First-principles data

Crystal	Symmetry	Method	Remark	Debye temperature derived from elastic moduli [K]	expt.
CGe4Si	P3m1	DFT-LDA	-	443.9	-
Sb2TiZr	R-3m	DFT (PBEsol)	-	288.6	-
AlB4Ti3	Pmmm	DFT (PBEsol)	-	978.0	-
I6LiNaSn2	R3	r2SCAN meta-GGA	-	105.6	-
Ba4AsSe2I	P2/m	DFT (PBEsol)	-	193.0	-
Pt2S7TeTi2	Cm	MACE-MPA-0+D3(BJ) (machine-learned potential)	-	224.4	-
Sr2PtAl	R3m	DFT (PBEsol)	-	120.6	-
AuBr3Rb4	Cmmm	PET-OMat-S (machine-learned potential)	-	116.7	-
Co2Ni2PdPt	Imm2	EAM (force field)	-	358.5	-
AuCs2F	R-3m	vdW-DF2	-	115.9	-
AlNbO6Pb2	P4/mmm	DFT (PBEsol)	-	501.9	-
F6HgSr2	Immm	DFT (PBEsol)	-	266.6	-
AcNaPb2Se4	I4/mmm	DFT (PBEsol)	-	201.2	-
CdCuMgPbTe4	P2/m	DFT (PBEsol)	-	188.8	-
CoMoTi	Imma	DFT (PBEsol)	-	416.1	-
BaRhSi2	R-3m	DFT (PBEsol)	-	306.9	-
Cs2HfSe3	Cmcm	DFT (PBEsol)	-	129.5	-
Li5AgCu4	Cmmm	PET-MAD-S 1.6 (machine-learned potential)	-	311.9	-
Hf2Ir	I4/mmm	DFT (PBEsol)	-	241.3	-
GaAlP2	P21/m	PET-OMAD-S (machine-learned potential)	-	423.6	-
SrPtZn2	R-3m	DFT (PBEsol)	-	201.7	-
Ba2O2Sb2Te3	C2/m	MACE-MPA-0 (machine-learned potential)	-	188.0	-
MoRhV2	P4/mmm	DFT (PBEsol)	-	441.6	-
Cs2HgSe4Si	I-42m	DFT (PBEsol)	-	133.2	-
AuHfNbTi	P4mm	DFT (PBEsol)	-	258.0	-
CuAu-ordered InCuS2	P-4m2	PET-OMAD-S (machine-learned potential)	-	267.5	InCuS2 (I-42d): Debye temperature 264 K (bulk)
NbNi2	Cmcm	HSE06 hybrid DFT	doubtful	430.3	-
BOTi4	P2/m	HSE06 hybrid DFT	-	546.6	-
BeMn3S4	Cm	SevenNet-0+D3(BJ) (machine-learned potential)	doubtful	208.1	-
RbKPdBr4	Pmmm	DFT (PBEsol)	-	134.5	-
Ag3CuAu2Sn2	Amm2	DFT (PBEsol)	-	173.8	-
AgCaClS	R-3m	rVV10	-	247.3	-